{"compound": "Pd solute at the Σ17 (530)[001] symmetrical tilt GB in bcc Mo", "system": "solute swapped for a Mo atom 2.6 Å from the plane of the boundary, one per 0.87 nm² of boundary area", "method": "r2SCAN", "remark": "this method missed its lab check", "segregation energy ΔE_seg from a bulk Mo substitutional site (negative if bound) [eV]": -0.36}